crystal	symmetry	experiment	functional	result
Mn6ZnGaN2	Fm-3m	-	r²SCAN	crystallographic density D_x 6.73 g/cm³; energy relative to competing phases 1 meV atom⁻¹; E_coh 3.71 eV/atom; DOS at E_F 0.38 per eV per atom
α-Ga2O3	R-3c	density = 6.44 g/cm³ (corundum, calculated from unit cell)	r²SCAN+U	crystallographic density D_x 6.46 g/cm³
Cu2MoBr6	R-3	-	r²SCAN+D4	crystallographic density D_x 4.99 g/cm³; energy relative to competing phases 48 meV atom⁻¹; DOS at E_F 0.61 per eV per atom
delafossite AgAlO2	R-3m	-	r²SCAN	crystallographic density D_x 6.30 g/cm³; energy relative to competing phases -59 meV atom⁻¹; E_coh 5.21 eV/atom
KLiTe	P4/nmm	-	r²SCAN+rVV10	crystallographic density D_x 3.27 g/cm³; energy relative to competing phases -69 meV atom⁻¹; E_coh 2.94 eV/atom
Ti2CBi	P6_3/mmc	-	r²SCAN	crystallographic density D_x 8.27 g/cm³; energy relative to competing phases 61 meV atom⁻¹; E_coh 5.43 eV/atom; DOS at E_F 0.75 per eV per atom
ZrTe3	P2_1/m	density = 6970 kg/m³	r²SCAN+D4	crystallographic density D_x 6.58 g/cm³; energy relative to competing phases -10 meV atom⁻¹; DOS at E_F 0.30 per eV per atom
Ca3WO6	R-3	-	r²SCAN+U	crystallographic density D_x 4.79 g/cm³; energy relative to competing phases -58 meV atom⁻¹